First-principles data

We ran phonons alone in r2SCAN, at 300 K on Nb₂Cu in P4/nmm and found that its electron mean free path λ at 300 K (r2SCAN, with any SOC correction) is 5.1 nm and its r2SCAN electron-phonon resistivity at 300 K, SOC-corrected where applicable is 25.60 μΩ-cm. We ran the Boltzmann equation for a metal (on r2SCAN's electron-phonon coupling, with PBEsol's spin-orbit correction) on CaLuHg₆ in P-6m2 and found that its electron mean free path λ at 300 K (r2SCAN, with any SOC correction) is 4.6 nm, its intrinsic (phonon-limited) resistivity ρ at 300 K is 34.45 μΩ-cm, its r2SCAN resistivity of a square wire of width 8 nm at 300 K, including any spin-orbit correction is 47.8 μΩ-cm, its electron transport relaxation time τtr at 300 K (Drude model, r2SCAN, incl. any SOC correction) is 5.2 fs, its r2SCAN electrical resistivity anisotropy ratio (max/min, including any SOC correction) is 1.10 and its phonon-limited resistivity at 300 K along the most conductive direction (r2SCAN, with any spin-orbit correction) is 33.40 μΩ-cm.